According to HSE, ZnIr3Y2 in R-3m has an enthalpy of formation of -0.80 eV/atom. According to SevenNet-l3i5 (machine-learned potential), SrZrSi2O7 in C2 has a Hill-averaged shear modulus G_H of 57.21 GPa, a polycrystalline Young's modulus (Hill) of 149.9 GPa, a ν_VRH of 0.310, a longitudinal acoustic velocity (polycrystalline average) of 7.278 km/s, a polycrystalline shear wave velocity of 3.820 km/s and an elastic Debye temperature θ_D of 536.0 K. At the GGA-PBEsol level, ordered Si0.25Ge0.75O2 in P-4 (-1.2% biaxial strain in the (001) plane) shows a lowest optical phonon frequency at Γ (imaginary shown as negative) of 43.66 cm⁻¹. At the HSE level, TiAg3KSe4 in P-43m shows a computed band gap of 2.16 eV. At the PET-OMat-S (machine-learned potential) level, AuPt7 in Fm-3m shows an enthalpy of formation of 0.02 eV/atom. At the B1WC level, Mo2ZrO8 in C2/c shows a computed band gap of 4.28 eV. According to r²SCAN, PtCoBr6 in R-3 has an enthalpy of formation of -0.52 eV/atom. According to r²SCAN, Ag2CdPt in P-6m2 (remark: doubtful) has a phonon-limited in-plane resistivity ρ_ab at 300 K of 4.877 uOhm cm and an electron-phonon coupling strength λ of 0.261.